Computed values

We ran PBE+U on CoO<sub>10</sub>P<sub>2</sub>Ru<sub>2</sub> (space group P2<sub>1</sub>/c, No. 14) and found that its largest atomic spin magnetic moment is 2.720 μB.

When alpha-quartz silica (space group P3<sub>1</sub>21, No. 152) is calculated with DFT-r2SCAN (remark: doubtful: it includes the strain energy of another functional's geometry), the formation energy is -3.1 eV atom⁻¹. Experiment gives it a formation enthalpy of -910.94 kJ/mol, or -3.1471 eV/atom (alpha, 298 K).

We ran DFT-PBE on ordered Sn<sub>0.375</sub>Ge<sub>0.0625</sub>Si<sub>0.5625</sub> (space group R3m, No. 160) and found that its V/N is 26 Å³/atom.

We ran r²SCAN+D3(BJ) on MoS<sub>8</sub>SnW<sub>2</sub> (space group P3m1, No. 156) (uniaxially strained by -3% along [11-20], zero transverse strain) and found that its electronic density of states near the Fermi level (within about 0.4 eV) is 0.057 states/eV per atom, its total energy per atom referenced to zero strain is 12.93 meV/atom and its uniaxial stress (+ tensile, − compressive) is -7.304 GPa.

When Be<sub>2</sub>CdHgS<sub>4</sub> (space group P3m1, No. 156) (uniaxial [0001] strain of +1.5%) is calculated with DFT-PBEsol (remark: doubtful), the static relative permittivity is 12.

When ordered Sc<sub>0.5</sub>Al<sub>0.5</sub>N (space group P3m1, No. 156) (at a pressure of 10 GPa) is calculated with DFT-r2SCAN, the harmonic mean of the directional hole effective masses is 0.412 m₀.

We ran DFT-PBEsol on MgZn5O6 (space group P3m1) (+1% biaxial strain in the (0001) plane) and found that its harmonic mean of the directional hole effective masses is 0.573 m₀, its total energy per atom referenced to zero strain is 1.466 meV/atom and its mean biaxial stress (tension positive) is 2.106 GPa.

We ran optB88-vdW on ordered Sc<sub>0.5</sub>In<sub>0.5</sub>N (space group C2/m, No. 12) (remark: doubtful: it includes the strain energy of another functional's geometry) and found that its formation energy is -1.0 eV atom⁻¹.